First-principles data

## sinoite (disilicon dinitride oxide), Pd_Si center
r2SCAN results
remark: the spin is unsure
local magnetic moment on the Pd atom in charge state -1, within its PAW sphere: 0.52 μB
local magnetic moment on the Pd atom in charge state -3, within its PAW sphere: 0.55 μB

## cubic yttrium(III) oxide (space group Ia3̄, No. 206), Pdᵢ center
r2SCAN results
remark: the spin is unsure; a lower state may be missing
local magnetic moment on the Pd atom in charge state +3, within its PAW sphere: 0.49 μB
local magnetic moment on the Pd atom in charge state +1, within its PAW sphere: 0.66 μB
local magnetic moment on the Pd atom in charge state -3, within its PAW sphere: 0.02 μB